First-principles data

1. surface reaction IrH(CO)₂_ads → Ir(CO)₂_ads + H_ads on single-crystal Ir(111): r2SCAN+rVV10//rev-vdW-DF2 (remark: this method puts whole depositions too far uphill) reaction energy (each species adsorbed separately) 0.06 eV
2. oxygen interstitial (O_i) in a-In-Ga-Zn-O with In:Ga:Zn = 2:3:1, charge 0, as a peroxide ion, with O bonded to Ga at 1.94 Å, In at 2.25 Å, Ga at 2.29 Å, and O bonded to In at 2.21 Å, In at 2.35 Å: r2SCAN meta-GGA (remark: a learned potential made the glass) O-O bond length 1.464 Å, highest harmonic wavenumber of the defect's atoms, with the host held 913 cm-1, mean Bader charge of that O -0.72 e
3. the reaction Ta(NH2)Cp(CO)* → Ta(NH2)(Cp)* + CO* on N-terminated ε-TaN(10-11): rev-vdW-DF2 (remark: this method puts whole depositions too far uphill) reaction energy (each species adsorbed separately) 0.82 eV
4. gaseous SeCl(OiPr)⁺, doublet, cation of: chloro(isopropoxo)selenium: ωB97X-D3(BJ) (remark: the ion is at best metastable) Se-Cl distance 2.082 Å, Se-O distance 1.682 Å, Cl-Se-O angle 106 degrees
5. gaseous IrCp(CO)⁺, doublet, cation of: carbonyl(cyclopentadienyl)iridium: ωB97X-D3(BJ) shortest Ir-C distance (center to ligand) 1.926 Å, longest Ir-C distance (center to ligand) 2.243 Å, C-Ir-Cp angle 133 degrees
6. a rearranged form of bare β-Ga2O3(010), after adsorbing 0.7 HBr per nm², 1.37 nm² cell: r2SCAN+rVV10 mean Bader charge (added Br bonded to 1 Ga) -0.55 e, mean Br-Ga bond length (added Br bonded to 1 Ga) 2.333 Å
7. Co(acac)2 adsorbed on Si-terminated CoSi2(111) precovered with 16.1 Si per nm², 1.49 nm² cell, acac: acetylacetonate: optB88-vdW//rev-vdW-DF2 (remark: the same calculation in rev-vdW-DF2 missed its lab check on clean surfaces) adsorption energy (negative if bound) -2.17 eV, change in adsorption energy from the clean surface (positive if weaker) -0.18 eV
8. reaction Ti(C₂H₅)Cl₃* + H* → TiCl₃* + C₂H₆* on Al-terminated γ-TiAl(110): optB88-vdW//rev-vdW-DF2 (remark: the same calculation in rev-vdW-DF2 missed its lab check; a much lower path may exist) activation barrier from the separately adsorbed reactants 1.31 eV
9. F_O in amorphous Ga-Zn oxide (Ga:Zn = 1:5), at the oxygen site with four zinc nearest neighbours at 1.89, 1.94, 1.96 and 2.19 Å prior to defect formation: DD-PBE0 (remark: a learned potential made the glass; not checked against measurements; one site in one model; the ion has left its site, so it's more like an interstitial near a neutral vacancy) transition level below conduction band (+1/-1) 0.28 eV
10. ZB GaAs, Hᵢ-As_Ga, charge +1, atom: As with 4 As at 2.48 to 3.05 Å, part of the defect: PBEsol ΔSCF on r2SCAN geometries (remark: such values missed their lab check; one k-point can split like atoms by about 0.3 eV) core-level As 3d binding-energy shift (relative to the perfect crystal) 1.18 eV
11. lone platinum atom on a free-standing one-layer 1H-MoS₂ membrane with a top-side S vacancy dimer, at the energy maximum along the penetration reaction coordinate: r2SCAN+rVV10 height above the sheet's mid-plane 0.13 Å, Bader charge of Pt -0.36 e, Hirshfeld moment of Pt 0.01 μB, net spin moment 0 μB, shortest Pt-S distance 2.25 Å, shortest Pt-Mo distance 2.44 Å
12. gas-phase dissociative ionization e⁻ + AlMe2(dmae) → AlMe2 + dmae⁺ (rearranged) + 2 e⁻, dmae: 2-dimethylaminoethoxo: r2SCAN-D4//ωB97X-D3(BJ) (remark: not checked against measurements) thermochemical threshold energy at 0 K 10.65 eV